Computed values

We ran DFT-r2SCAN on Ru2As (space group Pnma) and found that its calculated band gap is 0.00 eV.
When Ba2VO4 (space group I4/mmm) (transition: Néel) is calculated with r2SCAN linear response, mean field, the mean-field Néel temperature by linear response is 207 K.
We ran r2SCAN+U+rVV10 on MnCr2O8 (space group P-3) (remark: the magnetic order is undecided) and found that its largest atomic moment is 2.52 μB, its magnetisation is 0.25 T and its lead of parallel spins over the best other order is 0.0 meV per magnetic atom.
We ran DFT-r2SCAN on RbCuCl2F (space group I4/mcm) and found that its formation energy is -1.69 eV per atom.
When CaAu5Si (space group P4/mmm) is calculated with DFT-r2SCAN, the bulk modulus is 105 GPa.
When Cs2MnCl4F2 (space group I4/mmm) is calculated with r2SCAN+U+rVV10, the formation energy is -2.09 eV per atom.
When Na2O2 (space group P-62m) (start: r²SCAN) is calculated with GW (G₀W₀@r2SCAN), the calculated band gap is 5.99 eV.
When W2Re3Co3B4 (space group Pm) is calculated with DFT-PBE, the density is 14.88 g/cm³, the energy above competing phases is 95 meV/atom, the cohesive energy is 6.95 eV/atom and the states at Fermi level is 0.56 per eV per atom.